DFT results

crystal  case  method  remark  result
interstitial oxygen near the interface between amorphous Al2O3 and the underlying amorphous InGaZn4O7  within amorphous InGaZn4O7, 2.5 Å off interface 2, attached to 3 In in charge state q = 0, to 3 In in charge state q = -2  hybrid DFT (HSE06)  one site in one model; shallow levels aren't counted; includes a wider rearrangement of the stack; the defect moves or rebonds away from this site  lowest-formation-energy charge state with the Fermi level at the valence band edge of amorphous InGaZn4O7 0.00 e; most stable charge state when EF lies at the CBM of a-InGaZn4O7 -2 e
InGaZnO4 with an amorphous structure  O atom (bonded to 1 In and 2 Ga; 2.61 Å from the defect) at interstitial H (charge -1; as a hydroxyl; nearest metals Ga at 2.3 Å, In at 2.4 Å, Ga at 2.4 Å, Ga at 2.6 Å and In at 3.0 Å)  DFT (r2SCAN)  not checked against measurements; a learned potential made the glass; metals trap two of the electrons, and in HSE06 such forms are almost never as stable as charge +1; includes a lasting rearrangement of the glass; without the cell's charged background, about 0.2 eV higher per unit of positive charge; with the core hole its sign may differ  initial-state O 1s core-level binding energy shift relative to the O average in the defect-free film -0.10 eV; defect-induced initial-state shift in the O 1s binding energy of the same atom -0.06 eV
Ru(0001), with a quarter layer of O in hcp hollows (2×2)  Br atom (bonded to Hf, and to Ru of the surface) of intact adsorbed HfBr4, coverage 0.99 per nm²  r2SCAN on r2SCAN+rVV10 geometries  partly dissociated, with a bond stretched by over 18%; a bond of the surface opens  ground-state QTAIM charge of Br -0.50 e; Bader charge on Br in the core-hole state, including the charge of the hole 0.03 e; adsorbate Bader electron gain in the core-hole state (overstates charge transfer) 0.60
non-crystalline SiO2 with 4.1 surface OH groups per square nanometer  reaction O-[C4H12NSi]* + AlMe3 → O-AlMe2* + [C4H12NSi]Me (AlMe3 = trimethylaluminium) at a full inhibitor layer of bis(dimethylamino)dimethylsilane (bound by SiMe2(NMe2)2 + H* → SiC4H12N* + C2H7N; 2.1 per nm²), 1.45 nm² surface unit cell, gas-phase pressure of 10 Pa  transition-state theory on ωB97M-V//r2SCAN+rVV10  not checked against measurements; one patch of a glass that a learned potential made; the slab has a lower form; with estimated vibrations  log10 of the rate constant from the adsorbed state in s⁻¹ at 250 °C -5.7